Computed values

| Formula | Case | Functional | Remark | Result |
|---|---|---|---|---|
| CH3OH* dissociation to CH3* + OH* on Si-terminated WSi2(112) (tetragonal phase) | - | harmonic transition-state theory on rev-vdW-DF2 | this method missed its lab check on barriers; a structure isn't fully relaxed | log10 k_fwd (s⁻¹) at 200 °C 5.9; log10 k_fwd (s⁻¹) at 300 °C 7.3; log10 k_fwd (s⁻¹) at 400 °C 8.3; base-10 logarithm of the per-site reverse rate constant in s⁻¹ at 300 °C and unit coverages -13.4; log10 of the reaction probability per incident gas molecule at 300 °C -3.1 |
| decomposition of adsorbed NHNH to adsorbed NHN and adsorbed H on the nitrogen-terminated (10-11) face of ε-TaN | - | harmonic transition-state theory on r²SCAN+rVV10//rev-vdW-DF2 | the same calculation in rev-vdW-DF2 missed its lab check on barriers | log10 k_fwd (s⁻¹) at 200 °C 0.0; log10 k_fwd (s⁻¹) at 300 °C 2.3; log10 k_fwd (s⁻¹) at 400 °C 3.9; base-10 logarithm of the per-site reverse rate constant in s⁻¹ at 300 °C and unit coverages -2.5; log10 of the reaction probability per incident gas molecule at 300 °C 0.0 |
| NH* dissociation into H* and N* on Ir(111) with 7.8 preadsorbed NH per nm² | 1.03 nm² cell | harmonic transition-state theory on r²SCAN+rVV10//rev-vdW-DF2 | the same calculation in rev-vdW-DF2 missed its lab check on clean surfaces' barriers | log10 k_fwd (s⁻¹) at 200 °C 3.5; log10 k_fwd (s⁻¹) at 300 °C 5.2; log10 k_fwd (s⁻¹) at 400 °C 6.5; base-10 logarithm of the per-site reverse rate constant in s⁻¹ at 300 °C and unit coverages 2.2 |
| the reaction Al(CH3)ClI* → Al(CH3)I* + Cl* on Al-terminated Al3Ti(110) | - | harmonic transition-state theory on rev-vdW-DF2 | this method missed its lab check on barriers | log10 k_fwd (s⁻¹) at 200 °C 10.6; log10 k_fwd (s⁻¹) at 300 °C 11.0; log10 k_fwd (s⁻¹) at 400 °C 11.3; base-10 logarithm of the per-site reverse rate constant in s⁻¹ at 300 °C and unit coverages 12.4; log10 of the reaction probability per incident gas molecule at 300 °C 0.0 |